First-principles data

DFT-r2SCAN predicts that an O atom (bonded to 1 In, 1 Ga and 2 Zn; 3.38 Å from the defect) at an O vacancy (charge 0; the missing O was bonded to 2 Ga and 1 Zn; nearest metals In at 2.1 Å, Zn at 2.1 Å, Ga at 2.2 Å, Ga at 2.9 Å and In at 3.2 Å) in amorphous InGaZnO4 (remark: such values missed their lab check; a learned potential made the glass) has a nuclear quadrupole coupling constant C_Q of ¹⁷O of -2.39 MHz and an EFG asymmetry parameter η of 0.24.